Simulation summary

Task: estimate the PBEsol ΔSCF on r2SCAN+rVV10 geometries result for a surface O atom (bonded to 2 Al, and to Si of the adsorbate; 0.1 Å above the adsorbate-free surface's top heavy atom) beside the adsorbed product of the step SiMe2(NMe2)2 → SiMe2(NMe2)* + NMe2* on pristine α-Al₂O₃(0001) (adsorbate coverage of 0.73 per nm²) (remark: its lab check passed, but had no case like this; the product may have lower forms).
Answer: binding energy Eb of the oxygen 1s level with respect to the vacuum level of the surface without adsorbates (calibrated to one measured line) 537.05 eV and ΔBE(O 1s) vs. the substrate peak 1.59 eV